Calculated properties

Rh$_{2}$PtIn [I4/mmm, No. 139] was studied in r²SCAN, where its width of the photon-energy range with hyperbolic dispersion equals 0.00 eV and its absorptive part ε$_{2}$ of the interband dielectric function averaged from 800 to 2500 nm equals 53. Within r²SCAN, Sc$_{2}$ZrO [Cmmm, No. 65] is found to have a width of the photon-energy range with hyperbolic dispersion of 0.00 eV and an absorptive part ε$_{2}$ of the interband dielectric function averaged from 800 to 2500 nm of 33. Within r²SCAN, Sr$_{2}$Rh$_{3}$CuSb$_{4}$ [P$\bar{4}$m2, No. 115] is found to have a width of the photon-energy range with hyperbolic dispersion of 0.00 eV and an absorptive part ε$_{2}$ of the interband dielectric function averaged from 800 to 2500 nm of 28. Within r²SCAN, Y$_{2}$PtAl [P2$_{1}$/m, No. 11] is found to have a width of the photon-energy range with hyperbolic dispersion of 0.00 eV and an absorptive part ε$_{2}$ of the interband dielectric function averaged from 800 to 2500 nm of 40. La2ZnGe3 [Fmmm] was studied in r²SCAN, where its width of the photon-energy range with hyperbolic dispersion equals 0.00 eV and its absorptive part ε$_{2}$ of the interband dielectric function averaged from 800 to 2500 nm equals 42. YMg$_{5}$Rh [Cmcm, No. 63] was studied in r²SCAN, where its width of the photon-energy range with hyperbolic dispersion equals 0.00 eV and its absorptive part ε$_{2}$ of the interband dielectric function averaged from 800 to 2500 nm equals 55. Within r²SCAN, La$_{4}$Pd$_{3}$Ge [Pmm2, No. 25] is found to have a width of the photon-energy range with hyperbolic dispersion of 0.00 eV and an absorptive part ε$_{2}$ of the interband dielectric function averaged from 800 to 2500 nm of 30. RuAlSi [P$\bar{1}$, No. 2] was studied in r²SCAN, where its width of the photon-energy range with hyperbolic dispersion equals 0.00 eV and its absorptive part ε$_{2}$ of the interband dielectric function averaged from 800 to 2500 nm equals 5.9. SrZn$_{2}$Ga [Amm2, No. 38] was studied in r²SCAN, where its width of the photon-energy range with hyperbolic dispersion equals 0.00 eV and its absorptive part ε$_{2}$ of the interband dielectric function averaged from 800 to 2500 nm equals 32. Within r²SCAN, Au11Bi3 [Immm] is found to have a width of the photon-energy range with hyperbolic dispersion of 0.00 eV and an absorptive part ε$_{2}$ of the interband dielectric function averaged from 800 to 2500 nm of 65. hexagonal Laves phase HoMg$_{2}$ was studied in r²SCAN, where its width of the photon-energy range with hyperbolic dispersion equals 0.00 eV and its absorptive part ε$_{2}$ of the interband dielectric function averaged from 800 to 2500 nm equals 42. Sc$_{2}$PtZn [P4/mmm, No. 123] was studied in r²SCAN, where its width of the photon-energy range with hyperbolic dispersion equals 0.00 eV and its absorptive part ε$_{2}$ of the interband dielectric function averaged from 800 to 2500 nm equals 27. Within r²SCAN, LaNi$_{4}$Zn [Cmmm, No. 65] is found to have a width of the photon-energy range with hyperbolic dispersion of 0.00 eV and an absorptive part ε$_{2}$ of the interband dielectric function averaged from 800 to 2500 nm of 44. CaY$_{2}$Zn$_{2}$ [Cmcm, No. 63] was studied in r²SCAN, where its width of the photon-energy range with hyperbolic dispersion equals 0.00 eV and its absorptive part ε$_{2}$ of the interband dielectric function averaged from 800 to 2500 nm equals 34. SrCa2Pd [Cmcm] was studied in r²SCAN, where its width of the photon-energy range with hyperbolic dispersion equals 0.00 eV and its absorptive part ε$_{2}$ of the interband dielectric function averaged from 800 to 2500 nm equals 35. Ti$_{5}$IrZn$_{4}$ [P4/mmm, No. 123] was studied in r²SCAN, where its width of the photon-energy range with hyperbolic dispersion equals 0.00 eV and its absorptive part ε$_{2}$ of the interband dielectric function averaged from 800 to 2500 nm equals 33.